MgCdZnO$_3$ (Cm)
functional: GGA-PBEsol
lattice parameter along the a axis: 11.10 Å
b-axis length: 3.322 Å
c: 4.722 Å

RhSn (P2$_1$3)
functional: r²SCAN
ΔE$_f$: -0.45 eV per atom

ordered Na$_{1.5}$Li$_{0.5}$S$_3$ (Cm)
functional: GGA-PBE
remark: doubtful
electron band mass: 0.50 m_e

wurtzite GaAs (P63mc), (11-20) surface, 4.0 Å film
functional: vdW-DF-C09
valence band maximum below the vacuum level: 5.44 eV
experiment: GaAs (F-43m): ionisation energy 5.56 eV

schafarzikite-type ZnSb$_2$O$_4$, aluminum incorporated on the zinc sublattice, site fraction 1/4
functional: HSE
computed max. energy gap near E$_F$: 2.855 eV
computed E$_{gap}$ (HOMO-LUMO): 0.000 eV

WSiC$_2$ (P3m1), neutral carbon monovacancy (next to 4 W), 32-atom supercell, elemental reference states
functional: GGA-PBEsol
defect formation enthalpy ΔH$_f$: 0.03 eV

Ta$_3$Ge$_4$Si$_2$ (C222)
functional: GGA-PBE
DOS near E$_F$ (about ±0.2 eV): 0.377 states/eV per atom

BiSbSeTe$_2$ (P2/m), iodine incorporated on the tellurium sublattice (next to 2 Bi and 1 Sb), x_I = 25%
functional: PBE+D3(BJ)
computed E$_{gap}$ (HOMO-LUMO): 0.000 eV

CoSi$_2$, (111) surface slab, approximately 9 Å thick, with Ta on the outermost Si sites
functional: GGA-PBE
workfunction: 3.71 eV

zinc blende InP, (110) slab, thickness t = 16.8 Å
functional: GGA-PBE
computed lowest direct band-gap energy E$_{dir}$: 0.896 eV
experiment: bulk InP (sphalerite, F-43m): band gap 1.35 eV (at Γ)

NaLaNi$_2$O$_4$ (Amm2), (010) slab, thickness t = 7.3 Å
functional: GGA-PBE
degree of spin polarisation around E$_F$: -25.02 %

ferrite (Fe), (110) slab, thickness t = 16.0 Å
functional: CHGNet 0.3.0 (machine-learned potential)
specific surface energy: 1.16 J/m^2
experiment: Fe (α (bcc), Im-3m): mean surface energy 2.2 J/m²

β-LiAl (Fd-3m)
functional: GGA-PBEsol
DOS near E$_F$ (about ±0.4 eV): 0.167 states/eV per atom

C15 MgZn$_2$ (Fd-3m)
functional: r2SCAN+rVV10
remark: doubtful: the k-mesh, or the interpolation on it, may be too coarse
DOS near E$_F$ (about ±0.4 eV): 0.264 states/eV per atom

La$_2$TaSbO$_8$ (Cm)
functional: GGA-PBEsol
mass per unit volume: 7.258 g/cm3
average nearest-neighbor distance: 2.027 Å
lattice parameter along the a axis: 14.64 Å
b-axis length: 3.958 Å
c: 5.594 Å
lattice angle β of the conventional cell: 90.29 degrees

MgZn$_2$Te$_3$ (Imm2)
functional: GGA-PBEsol
atomic volume: 29.7 Å^3/atom

Co, (111) surface slab, ~10 Å thick
functional: GGA-PBE
remark: doubtful: a missing or small moment may come from starting with too little spin, or none
average nearest-neighbor distance: 2.411 Å
thickness t measured between outermost atomic centres: 7.876 Å

Cd$_6$SeS$_5$ (P31m)
functional: GGA-PBEsol
speed of sound (longitudinal, polycrystalline): 4.047 km/s
transverse elastic wave velocity in the polycrystal: 1.837 km/s
Debye temperature from elastic constants: 210.2 K

InBN$_2$ (P-4m2)
functional: GGA-PBEsol
mass per unit volume: 6.435 g/cm3
average nearest-neighbor distance: 1.776 Å
mean B–neighbor distance (4 nearest neighbors): 1.664 Å
mean In–neighbor distance (4 nearest neighbors): 2.113 Å

Ti2GeSi3 (C2221)
functional: GGA-PBE
DOS near E$_F$ (about ±0.4 eV): 0.353 states/eV per atom

w-AlN, neutral aluminum monovacancy, 48-atom simulation cell, +2.4% equibiaxial strain parallel to (0001)
functional: HSE06@PBE
computed max. energy gap near E$_F$: 2.876 eV
computed E$_{gap}$ (HOMO-LUMO): 1.179 eV
total spin magnetic moment of the cell: 3 μ_B
largest local spin magnetic moment μ$_{spin}$: 0.218 μ_B
experiment: undoped AlN (wurtzite, P63mc): band gap 6.2 eV (298 K)

D019 MoCo$_3$, (0001) slab, thickness t = 6.1 Å
functional: MACE-MPA-0 (machine-learned potential)
specific surface energy: 2.53 J/m^2

La$_5$Sn$_3$Cl (P6$_3$/mcm)
functional: WC
DOS near E$_F$ (about ±0.4 eV): 0.810 states/eV per atom

ordered Zr$_{0.5}$Ti$_{0.5}$N (R-3m), (10-10) slab, thickness t = 4.5 Å
functional: GGA-PBE
DOS near E$_F$ (about ±0.2 eV): 0.491 states/eV per atom

fct FePt, (110) slab, thickness t = 5.7 Å
functional: GGA-PBEsol
average nearest-neighbor distance: 2.625 Å
film thickness measured between the outermost atomic centers: 3.738 Å
minimum interatomic distance: 2.613 Å

Mg$_3$P$_2$ (P-3m1)
functional: HSE
computed max. energy gap near E$_F$: 1.810 eV
computed E$_{gap}$ (HOMO-LUMO): 1.810 eV
experiment: Mg3P2 (Ia-3): band gap 1.6 eV (approximate value)

PbCdSSe (R3m)
functional: GGA-PBEsol
atomic volume: 27.7 Å^3/atom

In$_2$BiTe$_3$, (10-10) surface slab, ~8 Å thick ({211} of the parent cubic lattice), outermost In replaced by Ga
functional: GGA-PBEsol
remark: doubtful
DOS near E$_F$ (about ±0.2 eV): 0.352 states/eV per atom

VCoSi (F-43m)
functional: GGA-PBEsol
remark: doubtful: it includes the strain energy of another functional's geometry
ΔE$_f$: -0.59 eV per atom

TiCo (Pm-3m), (110) slab, thickness t = 8.3 Å
functional: PET-OMat-S (machine-learned potential)
specific surface energy: 1.70 J/m^2

cubic BN, (110) slab, thickness t = 15.3 Å
functional: r2SCAN+rVV10
CBM depth below vacuum: 3.84 eV
experiment: BN (cubic, F-43m): electron affinity -0.3 eV

ordered HgTe$_{0.25}$Se$_{0.75}$ (P-43m)
functional: GGA-PBEsol
remark: doubtful
G$_{Hill}$: 11.40 GPa
Young's modulus E in the Hill approximation: 31.72 GPa
ν$_H$: 0.391
speed of sound (longitudinal, polycrystalline): 2.828 km/s
transverse elastic wave velocity in the polycrystal: 1.196 km/s
Debye temperature from elastic constants: 129.0 K